Within HSE, cubic barium zirconate (100) (BaO-terminated, with ZrO2 beneath, from the bulk band edges) is found to have an ionization potential of 4.6 eV. The (10-2) surface of CuV3O8 (space group P-1) (ending in O over O, from the bulk band edges) was studied in r²SCAN, where its ionization potential equals 6.8 eV. Within HSE, the (0001) surface plane of indium iridium selenide InIrSe3 (space group R-3) (terminated by a half-occupied layer of In, with 3 Se beneath, from the bulk band edges) is found to have an ionization potential of 5.2 eV. The (100) surface plane of magnesium mercury telluride MgHg3Te4 (space group P-43m) (terminated by a half-occupied layer of Hg, with 2 Te beneath, from the bulk band edges) was studied in r²SCAN+rVV10, where its ionization potential equals 5.2 eV.